HSE06 gives orthorhombic PbAsO2F in Cmcm, #63 a theoretical energy gap of 3.2 eV.
r2SCAN+U+rVV10 gives NaTl2TiCl6 in P-1 an electron effective mass of 6.70 m_0.
r2SCAN predicts that tetragonal CaCoIrB2 in I-4m2, #119 has a mean Bader basin volume V_Bader of Ca of 13.1 Å^3, a mean Bader basin volume V_Bader of Co of 12.3 Å^3, a mean Bader basin volume V_Bader of Ir of 20.0 Å^3 and a mean Bader basin volume V_Bader of B of 11.6 Å^3.
r2SCAN+rVV10 shifted to the HSE06 gap predicts that tetragonal Al2GeTe in I-42d, #122 has a theoretical optical absorption onset relative to E_g of 0.81 eV, an energy at which direct absorption first reaches 10 per micrometre of 2.80 eV, a 589 nm absorption coefficient due to k-conserving transitions of 0.018 per μm and a maximum theoretical PV efficiency for a 0.5-micrometer-thick absorber (direct absorption only) of 9.0 %.
r2SCAN predicts that monoclinic Ce(AsO4)Cl in C2/m, #12 has an energy above hull (E_hull) of 0.0 meV atom⁻¹, a crystal binding energy relative to isolated atoms of 5.07 eV per atom and a density of 4.55 g/cm^3.
r2SCAN gives monoclinic Ba4RhAg2 in C2/m, #12 a ρλ along the worst axis of 54.7 ×10⁻¹⁶ Ω m².
r2SCAN predicts that tetragonal Hf5Ru4Zn in P4/mmm, #123 has an optical absorption per unit volume of a small spherical particle in water between 400 and 700 nm of 12 μm²/μm³ and an optical absorption per unit volume of a small spherical particle in water between 700 and 1350 nm of 4.0 μm²/μm³.
r2SCAN shifted to the HSE06 gap gives cubic CsAlO2 in Fd-3m, #227 a long-wavelength index of refraction of 1.73, a high-frequency relative permittivity of 3.00, a real refractive index (589 nm) of 1.75, an Abbe number (ν_d) of 51, an energy at which direct absorption first reaches 1 per micrometre of 6.77 eV and a theoretical optical absorption onset relative to E_g of 0.64 eV.
r2SCAN gives triclinic Ba5Sr4Ca3 in P-1, #2 a ΔH_f of 0.0 eV per atom.
r2SCAN predicts that trigonal YMgPt2Al2 in P-3m1, #164 has a reflectance at a wavelength of 450 nm of 40 %, a reflectance at a wavelength of 550 nm of 56 %, a reflectance at a wavelength of 633 nm of 60 % and a reflectance at a wavelength of 650 nm of 61 %.
r2SCAN gives orthorhombic Sc6Pb5 in Ibam, #72 a bulk modulus B_0 of 68 GPa.
r2SCAN+rVV10 gives C6H3ClN2O5 in P21 a mean Bader basin volume V_Bader of C of 9.2 Å^3, a mean Bader basin volume V_Bader of H of 3.8 Å^3, a mean Bader basin volume V_Bader of O of 15.8 Å^3, a mean Bader basin volume V_Bader of N of 7.2 Å^3 and a mean Bader basin volume V_Bader of Cl of 29.3 Å^3.
r2SCAN gives PdGa6 in Cmcm an unscreened plasma frequency of 5.86 eV, a square root of the mean-square Fermi velocity of 8.93 ×10⁵ m/s, a ρ_0 × λ of 13.5 ×10⁻¹⁶ Ω m², a lowest Drude plasma frequency of 4.87 eV, a Drude plasma energy (maximum over directions) of 6.66 eV and an electrical resistivity times electron mean free path (ρ·λ) for transport along the best axis of 11.2 ×10⁻¹⁶ Ω m².
r2SCAN gives CaPdGa3 in I4mm a n(Pd 4d) per atom summed over filled states of 9.3, a mean energy of the filled palladium 4d states measured from the Fermi level of -3.51 eV, a n(Ga 4s) per atom summed over filled states of 1.2, a mean energy of the filled gallium 4s states measured from the Fermi level of -6.37 eV, a n(Ga 4p) per atom summed over filled states of 2.3 and a mean energy of the filled gallium 4p states measured from the Fermi level of -3.16 eV.
r2SCAN predicts that tetragonal Ga2GeSe in I-42d, #122 has a C11 of 91.2 GPa, a C12 of 45.6 GPa, a C13 of 41.8 GPa, a C33 of 95.5 GPa, a C44 of 44.7 GPa and a C66 of 47.8 GPa.
HSE06 predicts that monoclinic PbBi4S7 in Cm, #8 has a theoretical minimum vertical gap between the valence and conduction bands of 1.49 eV, a bandgap calculated with spin–orbit coupling (SOC) of 0.76 eV and a theoretical minimum vertical band gap in the presence of SOC of 0.83 eV.
r2SCAN gives tetragonal Y2Au4AlSi3 in P-4m2, #115 a minimum gold–silicon bond distance d_min of 2.42 angstrom, a minimum gold–aluminum bond distance d_min of 2.56 angstrom and a minimum yttrium–silicon bond distance d_min of 3.11 angstrom.
r2SCAN predicts that Sc4RhIn in F-43m has a volume magnetization μ_0M of 0.038 T and a spin polarization at E_F of 33 %.
r2SCAN gives cubic MgIr2Sn in Fm-3m, #225 a L* of 74, a CIELAB a* of -1, a colour coordinate b* of -2 and a CIELAB chroma C* of 2.
r2SCAN predicts that rhombohedral MgAu3Zn3 in R-3, #148 has a magnitude of the Zn quadrupole coupling constant of 15.8 MHz and a highest pure quadrupole resonance frequency of zinc of 4.63 MHz.
r2SCAN gives SmCoH6 in R-3m a cobalt electric field gradient (V_zz) of -1.28 ×10²¹ V/m², an EFG asymmetry (Co) of 0.00, a magnitude of the Co quadrupole coupling constant of 13.0 MHz, a highest pure quadrupole resonance frequency of cobalt of 2.79 MHz, a hydrogen electric field gradient (V_zz) of 1.09 ×10²¹ V/m² and an EFG asymmetry (H) of 0.37.
r2SCAN+rVV10 predicts that monoclinic KTl2YCl6 in P21/c, #14 has an energy separation between the two highest valence bands of 0.00 eV.
r2SCAN gives C36 TaCo2 a magnetic moment per atom of 1.1 μ_B/atom.
r2SCAN predicts that monoclinic Y2ZnTiO6 in P21/c, #14 has a shear modulus μ of 79.7 GPa, a modulus of elasticity in tension of 209 GPa, a Poisson's ratio σ of 0.31, a density of 5.65 g/cm^3, a bulk modulus of elasticity of 183 GPa and a universal anisotropy index A^U of 0.30.